Computed values

DFT (r2SCAN) gives hafnium monosulfide (space group P6₃/mmc, No. 194) (on the lattice of TiS) a calculated electronic band gap of 0.00 eV. Stillinger-Weber (force field) gives Zn6SeSTe4 (space group I222) (-2.4% biaxial strain in the (010) plane) (remark: doubtful: it relaxed to a cell whose proportions differ from the given one's by over 8%) a lowest optical-branch frequency at the BZ center (negative for an imaginary mode) of 46.43 1/cm. PBEsol on HSE06 bands+SOC gives rubidium potassium calcium arsenide (RbKCa₂As₂) (space group P4mm, No. 99) a directionally averaged electron mobility at room temperature of 108.7 cm²/Vs, an electron mobility perpendicular to the c axis at room temperature of 113.2 cm²/Vs and an electron mobility μe in the c direction at room temperature of 99.64 cm²/Vs. SevenNet-0 (machine-learned potential) predicts that the Nb-Co-Ir compound Nb₂CoIr₃ (space group R3̄m, No. 166) has a K0 of 263 GPa. DFT (LDA) predicts that manganese rhodium boride (Mn₂RhB₂) (space group Cmmm, No. 65) (+1.5% shear strain between [010] and [001]) has a density of states within about 0.2 eV of the Fermi energy of 0.932 states/eV per atom, a degree of spin polarisation around EF of 6.73 % and a largest local spin magnetic moment μ_spin of 2.159 μ_B. r2SCAN+rVV10 gives CdSn₄SeTe₄ (space group R3m, No. 160) a cell volume per atom of 29.8 Å^3/atom. PBEsol+DMFT gives Ti6GaSi (space group Pm-3) a largest lasting magnetic moment of any d shell in the paramagnetic regime of 0.252 μ_B, a largest instantaneous d-shell moment m_inst of 1.663 μ_B and a mass enhancement m*/m of 1.271. DD-RSH-CAM predicts that manganese lead oxide (MnPbO₃) (space group R3̄, No. 148) has a net magnetic moment μ of 0.00 μ_B/atom. DFT (PBEsol) gives TaRb₂SCl₅ (space group I4mm, No. 107) an average ε∞ of 3.405, a directionally averaged long-wavelength refractive index of 1.845 and a birefringence Δn (ne − no) of 0.067. DFT (r2SCAN) predicts that barium scandium vanadium oxide (Ba₂ScVO₆) (space group Fm3̄m, No. 225) (remark: without LO-TO splitting) has a highest Γ-point phonon frequency of 758 1/cm. DFT (r2SCAN) predicts that powellite (calcium molybdenum oxide) (+2% uniaxial strain along [001], other dimensions held) has a strain-induced change in total energy of 2.028 meV per atom and a σ_uniaxial (tensile > 0) of 2.440 GPa. N12 gives NbPt3 (space group Pm-3m) an enthalpy of formation of -0.51 eV/atom.